Simulation summary

crystal; system; method; remark; electrostatic potential step at 2 V/nm [mV]
4-layer stack of BN in Ab Bc Ca Ab stacking; stacking written from the bottom layer up, anion sites capitalized, field D/ε0 applied normal to the layers, positive toward the top, no relaxation in the field, top vacuum referenced to bottom vacuum after subtracting the applied potential ramp; rev-vdW-DF2; not checked against measurements; 2090.2
α-In2Se3-type monolayer of In2Se3 in its polar form; the polar form is taken with its fourfold metal below and sixfold above, in an applied vertical field D/ε0, positive upward, atoms held fixed, steps are vacuum above minus below, without the applied field's own drop; r2SCAN+rVV10; not checked against measurements; 315.1
4-layer stack of InSe in AbbA BccB AbbA BccB stacking; stacking written from the bottom layer up, anion sites capitalized, field D/ε0 applied normal to the layers, positive toward the top, no relaxation in the field, top vacuum referenced to bottom vacuum after subtracting the applied potential ramp; LDA; not checked against measurements; 5856.5
parallel-stacked 3-layer MoS2 with an AbA BcB AbA sequence; stacking written from the bottom layer up, anion sites capitalized, field D/ε0 applied normal to the layers, positive toward the top, no relaxation in the field, top vacuum referenced to bottom vacuum after subtracting the applied potential ramp; LDA; not checked against measurements; 3119.9
parallel-stacked 3-layer WSe2 with an AbA BcB AbA sequence; stacking written from the bottom layer up, anion sites capitalized, field D/ε0 applied normal to the layers, positive toward the top, no relaxation in the field, top vacuum referenced to bottom vacuum after subtracting the applied potential ramp; rev-vdW-DF2; not checked against measurements; 3402.2
a parallel bilayer of H-MoTe2 in AbA BcB stacking; sites lettered from the bottom, anions in capitals, in an applied vertical field D/ε0, positive upward, atoms held fixed, steps are vacuum above minus below, without the applied field's own drop; r2SCAN+rVV10; not checked against measurements; 2461.0